wurtzite AlN [P63mc], S on N's site next to Si on Al's site, charge +1, spin 1/2, about Cs symmetry, nucleus: Al with 4 N at 1.89 to 1.93 Å, 3.28 Å from the atom with the most spin / HSE06 hybrid DFT (remark: the isotropic part lacks core polarization) / isotropic ²⁷Al hyperfine coupling a 54.4 MHz / axial ²⁷Al hyperfine coupling b (A∥ = a + 2b) 2.60 MHz